Within r²SCAN+rVV10, rutile TiO2 with 1 Ga for Ti and 1 interstitial H in 8 formula units (lowest arrangement found, stress-free, space group P1) (remark: not checked against measurements) is found to have an average Ga–ligand bond length of 1.979 Å, a shortest Ga bond length of 1.962 Å, an effective number of neighbours coordinating gallium of 6, a maximum Ga displacement from the ideal position of 0.02 Å, an average Ti–ligand bond length of 1.947 Å and a shortest Ti bond length of 1.825 Å.